DFT results

formula & case & method & remark & anisotropic component (A∥ − A_iso)/2 of the ⁹¹Zr hyperfine tensor [MHz] \\
\hline
baddeleyite (zirconia) & nearest-neighbor Mg(Zr)–C(O) pair, charge +1, spin 1/2, on the O site with 3 Zr at a mean 2.09 Å, about C1 symmetry, nucleus: Zr with 7 O at 2.10 to 2.20 Å, 3.36 Å from the atom with the most spin & PBEsol on HSE06 geometries & this charge is never the stable one; the isotropic part lacks core polarization & -1.52 \\